First-principles data

H-terminated Ge(110) (one H per surface Ge atom), etch step (*Ge)(*GeH)2GeCl + HCl(g) → (*Ge)(*GeH)GeCl2 + *GeH2 (HCl breaking the Ge-Ge chain bond), computational cell spanning 1.36 nm² in the surface plane by r²SCAN+rVV10 → Ge–Cl distance of the newly created bond at the product geometry 2.21 angstrom, Ge–H distance of the newly created bond at the product geometry 1.55 angstrom
Cl-terminated Si0.5Ge0.5(100)-(2×1) with one Cl per dimer atom, etch step (*Ge)(*Si)(*SiCl)GeCl + Cl2(g) → (*Si)(*SiCl)GeCl2 + *GeCl (Cl2 breaking the Ge-Ge back bond), at the Ge that starts bonded to Cl at 2.16, Si at 2.40, Si at 2.47 and Ge at 2.44 Å, whose 2.44 Å bond breaks, 1.22 nm² cell by r²SCAN+rVV10 (remark: one random arrangement of the alloy) → length of the new Ge-Cl bond in the product (shorter of two) 2.21 Å, length of the new Ge-Cl bond in the product (longer of two) 2.25 Å